| crystal | system | method | remark | result |
|---|---|---|---|---|
| reaction Ir(Me-amd)(CO)2* → Ir(CO)2* + Me-amd* on Ir(111) precovered with 11.2 Al per nm² | 1.61 nm² cell, Me-amd: N,N'-dimethylacetamidinate | harmonic transition-state theory on optB88-vdW//rev-vdW-DF2 | the same calculation in rev-vdW-DF2 missed its lab check on clean surfaces' barriers; the surface itself rearranges; the search may have missed a lower arrangement of the layer; may be too fast, as any rise to the separated fragments isn't counted | log₁₀ of the surface reaction probability per collision from the gas phase at 300 °C 0.0 |
| HCOOH(ads) → COOH(ads) + H(ads) on Mo(110) at an I precoverage of 5.3 nm⁻² | 1.12 nm² of surface per periodic cell | harmonic transition-state theory on optB88-vdW//rev-vdW-DF2 | the same calculation in rev-vdW-DF2 missed its lab check on clean surfaces' barriers; the barrier may be too high, as the path starts above the reactants' lowest state; the layer rearranges into a higher form than its reference, and a lower one may exist; any barrier to entering the layer is left out | log10 of the reactive sticking coefficient at 300 °C, neglecting site blocking by the layer -0.6 |
| SiH₃N(CH₃)₂* → N(CH₃)₂* + SiH₃* over NiSi(111) terminated by Ni and Si, CO precoverage 8.6 nm⁻² | 1.16 nm² of surface per periodic cell | harmonic transition-state theory on RPBE//rev-vdW-DF2 | the surface itself rearranges; the layer rearranges into a higher form than its reference, and a lower one may exist; only an estimate, as no saddle converged; may be too fast, as any rise to the separated fragments isn't counted | log10 of the reactive sticking coefficient at 300 °C, neglecting site blocking by the layer -43.1 |
| reaction Rh(acac)(cod)* → Rh(cyclo[CCH2CH2CHCHCH2CH2CH])(acac)* + H* on Rh(211) precovered with 11.2 B per nm² | 1.78 nm² cell, acac: acetylacetonate, cod: 1,5-cyclooctadiene | harmonic transition-state theory on optB88-vdW//rev-vdW-DF2 | the same calculation in rev-vdW-DF2 missed its lab check on clean surfaces' barriers; may be too fast, as any rise to the separated fragments isn't counted | log₁₀ of the surface reaction probability per collision from the gas phase at 300 °C 0.0 |
| reaction Ru(cymene)(chd)* → Ru(cyclo[CH2CHCHCHCHCH])(cymene)* + H* on Ru(0001) precovered with 5.0 O per nm² | 1.59 nm² cell, chd: 1,3-cyclohexadiene, cymene: p-cymene | harmonic transition-state theory on rev-vdW-DF2 | this method missed its lab check on clean surfaces' barriers; any barrier to entering the layer is left out; may be too fast, as any rise to the separated fragments isn't counted | log10 of the reactive sticking coefficient at 300 °C, neglecting site blocking by the layer 0.0 |
| SiH₂I₂(ads) → SiH₂I(ads) + I(ads) on WSi₂(112) (tetragonal, Si termination, Br precoverage 6.4 nm⁻²) | 1.24 nm² of surface per periodic cell | harmonic transition-state theory on RPBE//rev-vdW-DF2 | the layer has a lower arrangement that the search missed; the surface itself rearranges; the layer rearranges into a higher form than its reference, and a lower one may exist | log10 of the reactive sticking coefficient at 300 °C, neglecting site blocking by the layer -33.3 |
| reaction Ni(CH2CHCH2)(Cp)* → Ni(CH2CHCH)(Cp)* + H* on Si-terminated NiSi2(111) precovered with 5.2 CH2CHCH2 per nm² | 1.15 nm² of surface per periodic cell | harmonic transition-state theory on r²SCAN+rVV10//rev-vdW-DF2 | the same calculation in rev-vdW-DF2 missed its lab check on clean surfaces' barriers; the layer has a lower arrangement that the search missed; the surface itself rearranges; counts from the reactant's rearranged layer; the top may be too high, as its layer is in a higher form than the reactant's; the search may have missed a lower arrangement of the layer; may be too fast, as any rise to the separated fragments isn't counted | log10 of the reactive sticking coefficient at 300 °C, neglecting site blocking by the layer -13.9 |
| decomposition of Ni(CO)₄* to Ni(CO)₃* + CO* on CO-covered Al/Ni-terminated NiAl(110) at 4.3 CO/nm² | 0.94 nm² of surface per periodic cell | harmonic transition-state theory on r²SCAN+rVV10//rev-vdW-DF2 | the same calculation in rev-vdW-DF2 missed its lab check on clean surfaces' barriers; any barrier to entering the layer is left out; may be too fast, as any rise to the separated fragments isn't counted | log10 of the reactive sticking coefficient at 300 °C, neglecting site blocking by the layer 0.0 |
| dissociation of adsorbed Si₂H₆ into 2 adsorbed SiH₃ on the Si-terminated TaSi₂(10-12) surface precovered with 15.7 F per nm² | 1.53 nm² of surface per periodic cell | harmonic transition-state theory on optB88-vdW//rev-vdW-DF2 | the same calculation in rev-vdW-DF2 missed its lab check on clean surfaces' barriers; the layer has a lower arrangement that the search missed; the barrier may be too high, as the path starts above the reactants' lowest state; the surface itself rearranges; counts from the reactant's rearranged layer; the top may be too high, as its layer is in a higher form than the reactant's; the search may have missed a lower arrangement of the layer; may include a further rebuilding of the surface; a lower path, on which other bonds change too, may exist | log10 of the reactive sticking coefficient at 300 °C, neglecting site blocking by the layer -15.7 |
| the reaction SiH4* → SiH3* + H* on Si-terminated tetragonal MoSi2(112) precovered with 1.8 C6H6 per nm² | 1.65 nm² cell | harmonic transition-state theory on RPBE//rev-vdW-DF2 | - | log10 of the reactive sticking coefficient at 300 °C, neglecting site blocking by the layer -8.1 |
| decomposition of surface-bound SiH₂I₂ to surface-bound SiHI₂ and H on Si-terminated PtSi(011) (b < a < c) bearing an Si precoverage of 15.8 per nm² | 1.58 nm² of surface per periodic cell | harmonic transition-state theory on RPBE//rev-vdW-DF2 | the search may have missed a lower arrangement of the layer | log₁₀ of the surface reaction probability per collision from the gas phase at 300 °C -11.2 |
| ScCl₃* → ScCl₂* + Cl* on Al/Sc-terminated Al₃Sc(111) with 3.4 preadsorbed CH₃CH(CH₂)CH₃ per nm² | 1.16 nm² of surface per periodic cell | harmonic transition-state theory on RPBE//rev-vdW-DF2 | the saddle has no imaginary mode on a rigid slab; the layer rearranges into a higher form than its reference, and a lower one may exist; may be too fast, as any rise to the separated fragments isn't counted | log10 of the reactive sticking coefficient at 300 °C, neglecting site blocking by the layer -16.0 |